DFT results

According to HSE06 ΔSCF on r²SCAN+rVV10 geometries, a surface Hf atom (bonded to 5 O and F, and to O of the adsorbate; 3.4 Å below the adsorbate-free surface's top heavy atom) beside intact adsorbed MoO2Cl2 on amorphous HfO2 with a surface fluorine density of 6.7 nm⁻² (adsorbed at an areal density of 0.84/nm²) (remark: its lab check passed, but had no case like this; one small patch, and a learned potential made the glass; the surface is metastable, as it has a lower form; at best metastable, as a reacted form is lower; less sure for a transition metal in a compound) has a core-level Hf 4f7/2 binding-energy shift (relative to the substrate's own line) of 0.52 eV.